Simulation summary

We ran PBEsol ΔSCF on r²SCAN+rVV10 geometries on a surface Si atom (bonded to 3 N, and to N of the adsorbate; 0.2 Å below the adsorbate-free surface's top heavy atom; Si-N 1.63 to 1.79 Å, Si-adsorbate N 1.86 Å) beside intact adsorbed SiH2(NEt2)2 on bare β-Si3N4(0001) (coverage 0.67 per nm²) (remark: its lab check passed, but had no case like this; the surface is metastable, as it has a lower form; partly dissociated, with a bond stretched by over 18%; at best metastable, as a reacted form is lower) and found that its binding energy E_b of the silicon 2p3/2 level with respect to the vacuum level of the surface without adsorbates (calibrated to one measured line) is 106.68 eV and its Si 2p3/2 CLS relative to the substrate component is -0.04 eV.